Calculated properties

Task: estimate the optB88-vdW//rev-vdW-DF2 result for adsorbed BNB on Ru(10-15) (remark: the same calculation in rev-vdW-DF2 missed its lab check).
Answer: formation energy (against BH3(g), NH3(g) and H2(g)) -3.62 eV

Q: What does optB88-vdW//rev-vdW-DF2 give for a self-adatom on Mo(110) precovered with 7.1 C atoms nm⁻² (1.12 nm² cell) (remark: the same calculation in rev-vdW-DF2 missed its lab check on clean surfaces; the surface itself rearranges; the layer rearranges into a lower form than its reference; the layer has a lower arrangement that the search missed; the search may have missed a lower arrangement of the layer; may include a further rebuilding of the surface)?
A: The formation energy (against Mo(s)) is -0.29 eV and the change in adsorption energy from the clean surface (positive if weaker) is -1.31 eV.

Q: What does RPBE//rev-vdW-DF2 give for adsorbed Al(CH₃) on Rh(111) (remark: the same calculation in rev-vdW-DF2 missed its lab check)?
A: The formation energy (against Al(s), CH4(g) and H2(g)) is -0.91 eV.

Q: What does r²SCAN give for a +2 charged peroxide defect (self-trapped holes) in amorphous InGaZnO₄ with a low density of 5.24 g cm⁻³ (on atoms within a few Å of an O site at the top of the valence band, originally bonded to In at 2.06 Å, In at 2.08 Å, In at 2.09 Å, Fermi level at the conduction band minimum, against the perfect film) (remark: a learned potential made the glass; not checked against measurements, and a related check on crystals missed; one site in one model; includes a lasting rearrangement of the glass; the holes would rather be in the valence band)?
A: The formation energy (charge +2) is 2.73 eV.

Task: estimate the rev-vdW-DF2 result for an adsorbed Ti atom on γ-TiAl(110) with Al termination (remark: this method missed its lab check).
Answer: formation energy (against Ti(s)) 0.58 eV

Task: estimate the RPBE//rev-vdW-DF2 result for a self-adatom on Ir(111) precovered with 2.9 I atoms nm⁻² (1.03 nm² cell) (remark: the same calculation in rev-vdW-DF2 missed its lab check on clean surfaces).
Answer: formation energy (against Ir(s)) 1.35 eV and change in adsorption energy from the clean surface (positive if weaker) -0.37 eV